Simulation summary

GGA-PBEsol run on LaRhP (I41md) finished: V/N = 19.9 Å³ per atom
rVV10 run on C5H5NS3 (P-1, No. 2) finished: V/N = 12.7 Å³ per atom
MACE-MPA-0 (machine-learned potential) run on Nb3Mo2Rh (Cmmm) finished: V/N = 16.6 Å³ per atom
r²SCAN run on Hf2IrRhPd2Ga2 (P-4m2, No. 115) finished: V/N = 15.8 Å³ per atom